monoclinic RbLiNpCl5 (C2/c)
functional: r2SCAN+rVV10
ΔEf: -2.31 eV/atom

orthorhombic Y2GaGe (Amm2)
functional: DFT-r2SCAN
ΔEf: -0.92 eV/atom

tetragonal ordered Ti3In0.75Al0.25 (P4/mmm)
functional: DFT-r2SCAN
ΔEf: -0.20 eV/atom

cubic CdMnCr4Se8 (F-43m)
functional: DFT-r2SCAN
ΔEf: -0.87 eV/atom